low-density amorphous structure of InGaZnO$_4$ at 5.24 grams per cubic centimetre, Ga atom (bonded to 4 O; 3.48 Å from the defect) at interstitial H (charge +1; as a hydroxyl; nearest metals Zn at 2.4 Å, Zn at 2.5 Å, In at 2.7 Å, Ga at 3.5 Å and In at 3.6 Å); r²SCAN (remark: not checked against measurements; a learned potential made the glass; without the cell's charged background, about 0.2 eV higher per unit of positive charge; with the core hole its sign may differ); initial-state Ga 1s core-level binding energy shift relative to the Ga average in the defect-free film 0.15 eV; initial-state contribution to the Ga 1s binding energy shift, referenced to the same atom with no defect present 0.09 eV